| Crystal | Symmetry | Method | Density ρ [g/cm^3] | Energy relative to the most stable decomposition products [meV atom⁻¹] | Atomisation energy per atom [eV per atom] |
|---|---|---|---|---|---|
| rhombohedral CdAlBiTe | R3m, No. 160 | r2SCAN+rVV10 | 5.98 | 12 | 2.78 |